Simulation summary

Al2 Br8 Fe1 (space group C2/m, No. 12) | r2SCAN+U+rVV10 | net magnetic moment: 0.00 μB per atom
Hf1 Mn1 Pt1 Ru1 (space group F-43m, No. 216) | DFT-r2SCAN | net magnetic moment: 1.23 μB per atom
Cs2Mn3Br8 (space group C2/m) | r2SCAN+U+rVV10 | net magnetic moment: 0.00 μB per atom
Fe8 Ga1 Ta3 (space group P3m1, No. 156) | DFT-r2SCAN | net magnetic moment: 1.31 μB per atom
Br6 Ca1 Ce1 K1 (space group P-31c, No. 163) | r2SCAN+U | net magnetic moment: 0.11 μB per atom
Na1 O6 Pu1 Ra2 (space group Fm-3m, No. 225) | DFT-r2SCAN | net magnetic moment: 0.00 μB per atom
Cr3 Ir4 W1 (space group I4/mmm, No. 139) | DFT-r2SCAN | net magnetic moment: 0.00 μB per atom
Cr1 O2 Pt1 (space group R-3m, No. 166) | r2SCAN+U | net magnetic moment: 0.00 μB per atom
Co5 Ga4 V1 (space group P4/mmm, No. 123) | DFT-r2SCAN | net magnetic moment: 0.00 μB per atom
Ca2 O13 Si3 Y3 (space group P63/m, No. 176) | DFT-r2SCAN | net magnetic moment: 0.05 μB per atom
Cl2 F1 Tl1 V1 (space group P4/mmm, No. 123) | r2SCAN+U | net magnetic moment: 0.00 μB per atom
Br8 Na3 Pu1 Tl3 (space group R-3m, No. 166) | r2SCAN+rVV10 | net magnetic moment: 0.00 μB per atom